Computed values

Task: estimate the r2SCAN+D4 result for SrZn₂GaSi in No. 107 (uniaxially strained by +1.6% along [100]).
Answer: volume 19.4 Å³/atom

Q: What does HSE06 give for Ta₄C₃Si in No. 25?
A: The lowest optical phonon frequency at Γ (imaginary shown as negative) is 78.51 cm-1.

Q: What does HSE06+BSE give for NaScS₂O₈ in No. 164?
A: The binding energy of the lowest Q = 0 exciton is 1.312 eV, the lowest bright exciton energy is 5.100 eV and the n(589 nm) with excitonic effects is 1.744.
In experiments on NaScS2O8 (β), the refractive index is 1.565 (single crystal, at 589 nm, least principal value).

Q: What does r²SCAN give for Y₃LuB₄ in No. 8?
A: The smallest first-neighbour distance of yttrium is 2.612 Å and the d_max from Y to its first coordination shell is 2.723 Å.